DFT results

formula  space group  system  functional  remark  result
AgB<sub>2</sub>LiS<sub>4</sub>  I-4  -  GGA-PBEsol  -  formation energy -0.58 eV/atom
AlAs<sub>6</sub>In<sub>6</sub>P  R3m  -  r²SCAN  -  softest optical mode frequency at q = 0 (negative if unstable) 27.01 1/cm; average κ<sub>L</sub> at room temperature 16.56 W/m-K; lattice thermal conductivity κ<sub>⊥</sub> (normal to c) at room temperature 18.64 W/m-K; average lattice thermal conductivity of the isotopically pure crystal at room temperature 16.58 W/m-K
ordered Cd0.25Hg0.75S0.25Se0.25Te0.5  Amm2  -  r²SCAN  -  mass per unit volume 7.142 g/cm³; mean nearest-neighbor separation 2.677 angstrom; lattice parameter a 4.466 angstrom; cell length b 8.948 angstrom; length of lattice vector c 12.57 angstrom; average distance between Hg and its 4 nearest neighbours 2.741 angstrom
CuAl4  R-3m  on the lattice of AgAl4  GGA-PBEsol  -  ab-plane electron-phonon resistivity at room temperature 7.204 μΩ cm; phonon contribution to the c-axis resistivity at room temperature 8.934 μΩ cm; electron-phonon coupling parameter 0.579; electron mean free path (EMFP) at room temperature 10.71 nm
YGaI4  C2/m  -  rVV10  -  softest optical mode frequency at q = 0 (negative if unstable) 34.37 1/cm
AgAlSeTe  I2<sub>1</sub>2<sub>1</sub>2<sub>1</sub>  -  r²SCAN  without LO-TO splitting  highest optical phonon frequency at Γ 349 1/cm
InAu2Sb  Pm  -1.5% uniaxial strain along [010]  r2SCAN+SOC  -  mean density of states in a window of roughly ±0.2 eV centred on E<sub>F</sub> 0.384 states/eV per atom; average Fermi velocity 9.080 10⁵ m/s; strain energy 0.707 meV atom⁻¹; σ (uniaxial, tension positive) -0.648 GPa
PbTa2O6  C2/m  -  SevenNet-l3i5 (machine-learned potential)  -  bulk modulus 93 GPa
GeHfMg<sub>2</sub>Se<sub>6</sub>  R3  -  HSE12s  -  theoretical E<sub>g</sub>^dir 0.855 eV
Mg<sub>2</sub>NiO<sub>3</sub>  Immm  under uniaxial strain of -1% in the [100] direction  OFR2  -  largest single-site spin moment (m<sub>max</sub>) 1.509 μ_B; strain energy 0.938 meV atom⁻¹; σ (uniaxial, tension positive) -3.108 GPa
AsAu<sub>3</sub>  Pm-3m  -  r²SCAN  -  lattice parameter a 4.890 angstrom; mass per unit volume 9.454 g/cm³; mean nearest-neighbor separation 2.445 angstrom; average distance between Au and its 2 nearest neighbours 2.445 angstrom
Pb<sub>5</sub>SrTe<sub>6</sub>  C2/m  -  HSE  -  electron effective mass m* 0.17 m_0